{"compound": "ZrHfO₄", "space_group": "I4₁/a, no. 88", "system": "uniaxial strain ∥ [001]: +0.5%", "method": "r2SCAN", "strain-induced change in total energy [meV atom⁻¹]": 0.181, "axial stress under uniaxial loading (tensile positive) [GPa]": 1.498}
{"compound": "Co₈PN", "space_group": "P-42m, no. 111", "method": "PBEsol", "volume [Å3/atom]": 11.1}